Computed values

r²SCAN+rVV10 run on In3BiTe (P21/m), (100) surface, ending in In over Bi finished: work function = 4.12 eV
DFT (r2SCAN) run on monoclinic ordered Hf₀.₅Zr₀.₅O₂ (Pc), La_Zr–Y_Hf pair, ordered alloy phase (remark: the host may rearrange around La_Zr–Y_Hf(+2); the host may rearrange around La_Zr–Y_Hf(+1)) finished: transition level above valence band (+2/+1) = -0.13 eV